DFT results

formula  symmetry  system  measured  functional  result
ferroelectric LiNbO$_{3}$  R3c  +1.5% biaxial strain in the (0001) plane  unstrained LiNbO3 (R3c): smallest direct gap = 3.9 eV (single crystal, 298 K, direct transition)  GGA-PBE  calculated minimum direct band gap 3.521 eV
Y3ScCu4  Im-3m  -  -  GGA-PBE  density of electronic states g(E) within roughly 0.2 eV on either side of the Fermi level 0.659 states/eV per atom